PBEsol gives zinc-blende CoN ([110] axis strained uniaxially by -3%) a softest optical mode frequency at q = 0 (negative if unstable) of 630.6 cm⁻¹.